When a sheet of TaS2 (two layers, turned 180°, S over S) is calculated with LDA, the work function is 5.3 eV.